r²SCAN+rVV10 predicts that In substituting for Mg in Rb2MgMnF6 [Fm-3m] (1 in 4) (remark: doubtful: the run may have ended in a false, metastable or unconverged electronic or spin state) has a substitutional energy of 5.92 eV. r2SCAN meta-GGA predicts that a (100) slab of ZnSe (zinc monoselenide) [Pmmn, No. 59] (4.0 Å film) has an ionization energy of 6.33 eV. Measurements on ZnSe (F-43m) find an ionisation energy of 6.76 eV. DFT (PBEsol) gives ordered Sr<sub>0.5</sub>Ca<sub>2.5</sub>Mg<sub>2</sub> [P4/mmm, No. 123] a volume per atom of 33.5 Å³ per atom. PET-OMAD-S (machine-learned potential) predicts that a neutral Te-on-Si antisite in Sc8Si3Te4Se [R-3m] (32-atom cell, from the pure elements) has a formation enthalpy of -0.96 eV. HSE06 hybrid DFT gives a neutral Sn-on-Ga antisite (site 3 of 4) in Ca2AgGa6Sn [P-4m2] (30-atom cell) a density of states within about 0.4 eV of the Fermi energy of 0.204 states/eV per atom. DFT (PBEsol) gives Sn-site Lu in MnSn<sub>2</sub> (manganese distannide) [I4/mcm, No. 140] (1 in 16) a density of states within about 0.4 eV of the Fermi energy of 0.655 states/eV per atom, a near-E<sub>F</sub> spin polarization of -29.45 %, a net μ<sub>spin</sub> per cell of 16.18 μB and a maximum spin magnetic moment on a single atom of 2.453 μB. HSE06 hybrid DFT gives a (100) slab of zirconium vanadium nitride Zr<sub>2</sub>VN<sub>2</sub> [C2/m, No. 12] (9.0 Å film) (remark: doubtful: this k-mesh is coarse for a metal) a workfunction of 3.85 eV. PBE0@PBE predicts that a two-dimensional (2D) nanosheet of 6H-plumbous iodide (3 layers) has an ionization energy of 7.09 eV. HSE03 gives the Ir-Cu-Al compound Ir<sub>2</sub>Cu<sub>3</sub>Al<sub>5</sub> [C2/m, No. 12] a volume per atom of 14.5 Å³ per atom. HSE06 hybrid DFT predicts that Os substituting for Fe (13-fold site) in Fe5Al8 [I-43m] (1 in 10) has a density of states within about 0.4 eV of the Fermi energy of 0.281 states/eV per atom, a near-E<sub>F</sub> spin polarization of -4.66 % and a maximum spin magnetic moment on a single atom of 2.832 μB. HSE06 hybrid DFT predicts that a (110) slab of AlNbO<sub>4</sub> (aluminum orthoniobate) [I4<sub>1</sub>md, No. 109] (9.1 Å film) has a surface formation energy of 0.90 J m⁻². SG4 predicts that a neutral Ti vacancy defect (site 1 of 4) in Ti<sub>7</sub>CN<sub>6</sub> [C2/m, No. 12] (42-atom cell, from the pure elements) (remark: doubtful: it includes the strain energy of another functional's geometry) has a formation enthalpy of 4.99 eV. HSE06 hybrid DFT gives ZrNiAuAl [P-6m2] a density of states within about 0.4 eV of the Fermi energy of 0.340 states/eV per atom. EAM (force field) predicts that a (001) slab of A15 elemental iron (7.2 Å film) has a surface formation energy of 2.19 J m⁻². When Fe (Im-3m) is measured, the mean surface energy is 2.1 J/m² (generally measured just below the melting point). HSE06 hybrid DFT predicts that the Y-Sc-Ir-Zn compound YScIrZn [F-43m, No. 216] (remark: doubtful: it includes the strain energy of another functional's geometry) has a formation energy from the elements of -0.71 eV per atom. TASK gives Pt8Sn [I4/mmm] a density of states within about 0.2 eV of the Fermi energy of 0.905 states/eV per atom. r2SCAN meta-GGA gives Sn-site Pb in palladium tin fluoride PdSnF<sub>6</sub> [R-3, No. 148] (1 in 4) a unit cell dimension a of 5.137 Å, a cell length c of 15.18 Å, an average bond length at the dopant site (6 nearest neighbors) of 2.418 Å and a per-atom volume change ΔV/V<sub>0</sub> of -1.220 %. r2SCAN meta-GGA predicts that a neutral O interstitial defect in Mg-Ti-Pd compound MgTiPd<sub>14</sub> [P4/mmm, No. 123] (32-atom cell, from the pure elements) has a formation enthalpy of -0.79 eV. DFT (PBEsol) predicts that a neutral Al vacancy (site 2 of 6) in Al6As5Sb [Pm] (24-atom cell) (remark: doubtful) has a net μ<sub>spin</sub> per cell of 0.204 μB and a maximum spin magnetic moment on a single atom of 0.020 μB. DFT-LDA gives a neutral Bi vacancy defect in NaGeBiTe<sub>3</sub> [P3m1, No. 156] (24-atom cell, from the pure elements) (remark: doubtful: it includes the strain energy of another functional's geometry) a formation enthalpy of 2.61 eV. DFT (PBEsol) predicts that Ba2Ir2BGe2 [C2/m] has a bulk modulus of 63 GPa. r²SCAN+rVV10 gives Fe-site Ag in lithium lanthanum iron oxide LiLa<sub>2</sub>FeO<sub>6</sub> [R-3, No. 148] (1 in 4) (remark: not the ground state) a net μ<sub>spin</sub> per cell of 9 μB and a maximum spin magnetic moment on a single atom of 2.454 μB. r2SCAN meta-GGA predicts that a neutral Si vacancy in Cu3Si2 [R-3m] (35-atom cell) has a mean outward relaxation of the nearest neighbours around the defect of -0.044 Å and a greatest distance moved by any host atom of 0.118 Å. r2SCAN meta-GGA gives the calcium palladium oxide CaPdO<sub>3</sub> [Cmcm, No. 63] a computed largest gap near E<sub>F</sub> of 1.087 eV and a computed highest occupied to lowest unoccupied eigenvalue gap of 1.087 eV. HSE06 hybrid DFT gives a (010) slab of strontium cadmium antimonide Sr<sub>2</sub>CdSb<sub>2</sub> [Cmc2<sub>1</sub>, No. 36] (8.8 Å film) a computed minimum vertical band gap of 1.120 eV. DFT-LDA predicts that a neutral Cu-on-In antisite (next to 6 Co) in Co-Cu-In compound CoCuIn<sub>2</sub> [P6/mmm, No. 191] (36-atom cell) (remark: doubtful) has a net μ<sub>spin</sub> per cell of 11.27 μB. PBEsol+SOC gives Pb substituting for Tl in RbTlI2 [R3m] (1 in 7) (remark: doubtful) a net μ<sub>spin</sub> per cell of 0.120 μB and a maximum spin magnetic moment on a single atom of 0.010 μB. EAM (force field) predicts that a (001) slab of Ti-W compound TiW<sub>2</sub> [I4/mmm, No. 139] (19.0 Å film) has a surface formation energy of 3.38 J m⁻². DFT (PBEsol) predicts that the Nb-Co-Ni-Al compound Nb<sub>4</sub>CoNi<sub>5</sub>Al<sub>2</sub> [Amm2, No. 38] has a density of states within about 0.4 eV of the Fermi energy of 1.219 states/eV per atom and an ω<sub>max</sub>(Γ) of the simulation cell of 436.1 cm⁻¹. r2SCAN meta-GGA predicts that a (10-10) slab of layered LiMoO<sub>2</sub> [R-3m, No. 166] (8.0 Å film) has a workfunction of 3.42 eV. r2SCAN meta-GGA predicts that a neutral H interstitial defect in Zr-Cu compound Zr<sub>5</sub>Cu<sub>3</sub> [P4/mmm, No. 123] (32-atom cell, Cu-rich) (remark: doubtful: the cells may differ in a second way, such as a distortion that only some of them made, so their differences needn't come from the stated change) has a formation enthalpy of -0.76 eV. r2SCAN meta-GGA predicts that AgGaS2O8 [C2/m] has a G<sub>Hill</sub> of 28.85 GPa, a VRH Young's modulus of 73.91 GPa, a ν<sub>VRH</sub> of 0.281, a polycrystalline P-wave velocity of 4.771 km s⁻¹, a S-wave velocity of the polycrystalline material of 2.634 km s⁻¹ and a Debye temperature Θ<sub>D</sub> from the average sound velocity of 378.6 K.